First-principles data

Crystal; Space group; Case; Functional; Remark; Formation energy [eV atom⁻¹]
Cu₄SnGeS₂Te₄; Pmn2₁; periodic 2/2 multilayer; hybrid DFT (HSE06); -; -0.24
BaLu₂O₂; I4/mmm; -; SCAN; doubtful: it includes the strain energy of another functional's geometry; -2.49
TiNi₂SiGe; P4/mmm; periodic 2/2 multilayer; DFT (r2SCAN); -; -0.52
Zr₂Pd₄ZnGa; P-3m1; periodic 1/1 multilayer; PET-OMAD-S (machine-learned potential); -; -0.73
RbAlP; C2/m; -; DFT (r2SCAN); -; -0.58
PdPtZn₂O₄; R-3m; periodic 2/2 multilayer; MACE-MPA-0 (machine-learned potential); -; -0.89
TaNbAs₄; P2/c; periodic 2/2 multilayer; MACE-MPA-0 (machine-learned potential); -; -0.52
PbCu2O3; Pmmn; -; LAK; doubtful: it includes the strain energy of another functional's geometry; -0.97
Ta₅V₅Ru₂; Pmmm; periodic 1/1 multilayer; DFT (PBEsol); -; -0.13
Ti₂Ir₂SiGe; P-6m2; -; DFT (LDA); -; -0.84
Sc2Pt2Pd2ZnCd; P-4m2; 2 + 2 superlattice; DFT (r2SCAN); -; -0.90
Sc₃Ru₂Co; Cmmm; -; DFT (PBEsol); -; -0.46